RPBE gives a Sn adatom on W(110) (remark: the same calculation in r2SCAN+rVV10 missed its lab check on metal adatoms) an Eb of the adatom relative to the free atom (negative = bound) of -3.973 eV.
RPBE//rev-vdW-DF2 predicts that the reaction CH3N(CH2)CHCH* → CH3N(CH)CHCH* + H* on Co/Si-terminated CoSi2(110) has an ETS − EIS, with the adsorbed reactant as initial state of 0.25 eV.
HSE06 gives a Te atom occupying an O lattice site (TeO) in B4 ZnO (spin magnetic moments of 0 and 1 μB in charge states +4 and +3, respectively, metastable in charge state +3) (remark: the same atoms are lower as another defect; one charge is never the lowest (negative U); an unsure charge correction) a (4+/3+) thermodynamic transition level above the valence band edge of 0.47 eV and a (4+/3+) thermodynamic transition level below the conduction band edge of 2.07 eV.
RPBE on r2SCAN geometries predicts that Zn_Ta in a-Ta4N (mean of the per-site values) (remark: not checked against measurements; a learned potential made the glass) has a substitution energy with bulk Zn and bulk Ta as reference states of 0.88 eV.